DFT results

## tetragonal PdCu4 (P4_2/m, tetragonal), r2SCAN-relaxed structure
PBEsol + Boltzmann transport with a constant mean free path results
remark: the same calculation in r2SCAN missed its lab check
ordinary Hall coefficient for B ∥ a and ωcτ ≪ 1 at 295 K (RH < 0 for electrons): -1.35 ×10⁻¹⁰ m³/C
ordinary Hall resistivity per unit field ρH/B at 295 K for weak B along c (negative for electron-like conduction): 2.01 ×10⁻¹⁰ m³/C
295 K ordinary Hall coeff. (low field, avg. over directions, − for electrons, + for holes): -0.232 ×10⁻¹⁰ m³/C

## RuH2(ads) on RuAl(100) with Al termination
rev-vdW-DF2 results
minimum bond length from adsorbed-species ruthenium to surface aluminum: 2.51 Å
shortest ruthenium-ruthenium bond from adsorbate to surface: 3.02 Å
minimum bond length from adsorbed-species hydrogen to surface aluminum: 1.76 Å
d_Ru–H of the adsorbed species: 1.74 Å

## In-Ga-Zn oxide (amorphous, 1:2:1 metal atomic ratio), Ga atom (neighbours O at 1.85, 1.85 and 1.86 Å; nearest metal Zn at 3.06 Å; 1.83 Å from the defect) with the most spin in its sphere at an O vacancy (charge +1; the missing O was bonded to 1 In, 2 Ga and 1 Zn; nearest metals Ga at 1.8 Å, In at 2.4 Å, Ga at 2.4 Å, Zn at 2.4 Å and Ga at 3.5 Å)
HSE06 on r2SCAN geometries results
remark: a learned potential made the glass; this form is never the stable one in HSE06
local s spin magnetization inside the PAW sphere: 0.109 electrons
l = 1 projected spin population in the atom's PAW augmentation sphere: 0.111 electrons
d-orbital spin population in the atom's PAW sphere: 0.009 electrons

## Cu2GeS3 (Imm2), r2SCAN structure, axes a < c < b
PBEsol + Boltzmann transport with a constant mean free path results
remark: not checked against measurements; its Fermi surface is small, so slight doping could change this greatly; it has a gap, or nearly one, in some functional, so may be no metal
transverse orbital magnetoresistance ratio averaged over three axes for field times mean free path of 100 T nm: 2.7 %
transverse orbital magnetoresistance ratio averaged over three axes for field times mean free path of 1000 T nm: 120 %
orbital contribution to the longitudinal magnetoresistance at Bλ = 100 T nm, averaged over x, y and z: 0.38 %
orbital contribution to the longitudinal magnetoresistance at Bλ = 1000 T nm, averaged over x, y and z: 4.5 %

## a-Ga-Zn-O (cation ratio Ga:Zn = 2:1), O atom (bonded to 2 Ga and 1 Zn at 1.84 to 1.91 Å), defect-free quenched configuration #1
LAK on r2SCAN geometries results
remark: such values missed their lab check; a learned potential made the glass
¹⁷O C_Q: 5.22 MHz

## tetragonal (P42/nmc) Hf0.5Zr0.5O2 with Sr on 3.12% of the cation sites and compensating vacancies on 1.56% of the O sites, clamped to the polar phase's (111) plane at +3% biaxial strain, in its own lowest orientation, one quasi-random Zr16Hf15SrO63 cell
r2SCAN+rVV10 results
remark: this method missed its lab check; the tetragonal cell is distorted, and is tetragonal only on average
mean static relative permittivity at constant strain: 26.6
strain-clamped static relative permittivity normal to the film, c axis at about 55° to the normal: 26.6
smallest principal component of the clamped static dielectric tensor: 18.8
middle principal static relative permittivity at fixed strain: 28.9
largest eigenvalue of the static dielectric tensor at fixed strain: 32.0

## zinc blende Si0.5Ge0.5 (F-43m, cubic), F(i)–V(Ge), atomically ordered alloy, net magnetization 2 μB/cell (q = -1), 1 μB/cell (q = -2)
r2SCAN meta-GGA results
remark: the spin is unsure; one charge would lose its carrier to a band; such barriers missed their lab check, and real ones can be far lower
classical electron trapping barrier from configuration-coordinate potential energy curves, defect charge -1 before capture: 0.06 eV

## a Si dangling bond (backed by one Ge, one O and one Si) with added H near the interface of HfO2/SiO2 on Si0.5Ge0.5(001) strained to Si, 0.4 Å into the Si0.5Ge0.5 from interface 4, the lower (001) face of Si0.5Ge0.5 against SiO2
r2SCAN meta-GGA results
remark: one site in one model; a lower structure may be missing; the same calculation in HSE06 missed its lab check
binding energy of H relative to a free H atom (positive if bound), charge state 0 before and after binding: 3.65 eV
hydrogen binding energy referenced to the free atom (Fermi energy at the Si0.5Ge0.5 valence-band maximum, positive if favourable): 3.65 eV
H binding energy Eb (free-atom reference, positive if bound, EF at Si0.5Ge0.5 midgap): 3.65 eV
energy gain on capture of a neutral H atom from vacuum (Fermi level at the Si0.5Ge0.5 conduction-band minimum, positive if exothermic): 3.54 eV

## monoclinic ZrO2 (P21/c), Cu on Zr's site, in its lowest form at each charge
HSE06 hybrid DFT results
remark: not checked against measurements
trace of the relaxation volume tensor for q = -2, EF at the VBM: 1.9 Å^3
relaxation volume (charge state -2, electron reservoir at the CBM): 3.0 Å^3

## cubic Al3Sc (scandium trialuminide) (Pm-3m, cubic), isolated [111] nanowire with a diameter of 0.93 nm, made, 28 atoms per unit cell, composition Al21Sc7
RPBE on rescaled r2SCAN geometries results
remark: not checked against measurements; run without spin, though it may be magnetic
energy per atom relative to the bulk crystal at 0 K: 0.669 eV atom⁻¹
effective surface energy γ_eff at 0 K (excess energy per nominal area): 1.42 J m-2

## HCl-adsorbed a-HfO2 (7.5 HCl/nm², initially bare surface), removal of one surface atom as HfCl4(g), surface area of 1.20 nm² per cell
RPBE//r2SCAN+rVV10 results
remark: not checked against measurements; a rebuilt layer, which a real surface needn't reach; an upper bound; one patch of a glass that a learned potential made
lowest removal energy found among the sites, with any ligands supplied by the surface: -1.02 eV

## wurtzite GaN (P63mc), As on N's site, charge +1, 1 unpaired electron, no free-carrier scattering, averaged over directions
HSE06 (partly with r2SCAN force constants) + T-matrix and Boltzmann transport results
remark: the same calculation in r2SCAN missed its lab check on dopants that give free carriers; the defect's scattering is probably a little low; leaves out scattering by the defect's spin or reorientation; rough, as its electronic state depends on the k-points
defect concentration nd that lowers κL by 10% at room temperature: 2.5e+18 cm⁻³
defect concentration nd that lowers κL by 50% at room temperature: 3.7e+19 cm⁻³

## an N vacancy near the interface of Si3N4 on Si(111), 4.2 Å into the amorphous Si3N4 from interface 2, at a site bonded to 3 Si, Fermi level at the VBM of Si, against N2 molecules
HSE06 hybrid DFT results
remark: one site in one model; includes a wider rearrangement of the stack; not checked against measurements
ΔEf, charge state +1: 1.78 eV

## θ-TaN(0001), with a full layer of NH in the places of the next N, surface N atom (bonded to H and 3 Ta, and to Hf of the adsorbate; 0.1 Å above the adsorbate-free surface's top heavy atom; one of 2 alike) beside the adsorbed product of the step N-H* + HfCl4 → N-HfCl3* + HCl, coverage 1.12 per nm²
r2SCAN on r2SCAN+rVV10 geometries results
remark: an idealized termination; the product may have lower forms
ground-state QTAIM charge of N: -1.57 e
net Bader charge of the core-ionized nitrogen atom, core-hole charge included: -1.38 e

## 4H polytype of SiC (P6₃mc) in which bismuth occupies 1.56% of the silicon sites (7.6×10²⁰ dopants per cm³), periodic supercell, dopant charge state q = 0, k site next to 4 C, undoped r2SCAN cell parameters, site point group 3m, SOC not included
r2SCAN meta-GGA results
remark: not checked against measurements; another form is close in energy, and other methods may prefer it; its carriers are neither clearly free nor bound
mean energy of the Bi s level in the conduction band (above the valence band edge): 2.63 eV
bottom of the Bi s level in the conduction band (above the valence band edge): 2.22 eV
top of the Bi s level in the conduction band (above the valence band edge): 2.85 eV
filling of the Bi s level in the conduction band: 47 %
share on Bi of the Bi s level in the conduction band: 29 %

## corundum (aluminum(III) oxide), Cu(i) center, charge +2, spin 1/2, about Ci symmetry, nucleus: Cu with 6 O at 1.93 to 2.06 Å and 2 Al at 2.25 Å, part of the defect and with the most spin
HSE06 hybrid DFT results
remark: transition-metal guests' couplings missed their lab check; much of the isotropic part may be the PAW potential's error; the orbital term is left out, and may be large
A_iso(⁶³Cu): -284 MHz